First-principles data

- Au2Cu3 (Immm), (110) surface, 8.6 Å film: DFT-HSE06 calculated electronic band gap 0.00 eV